Calculated properties

Ce2Fe2O5S2 [I4/mmm]
functional: r2SCAN
atomic volume: 15.5 A^3/atom